First-principles data

r2SCAN+rVV10 gives an isolated slab with 6 metal-atom layers built from bulk P42/nmc ZrO₂ in the (001) orientation ((a, b, c) = (3.6, 3.6, 5.2) Å for indexing, bare slab in a (2 × 1) simulation cell) (remark: not checked against measurements) a surface stress f_xx (x along the 10.17 Å cell edge, tensile > 0) of 1.97 N/m, a diagonal component of the surface stress tensor perpendicular to the 10.17 Å lattice vector (tension taken as positive) of 1.96 N/m and an absolute value of the shear surface stress τ_xy with x parallel to the 10.17 Å lattice vector of 5.86 N/m.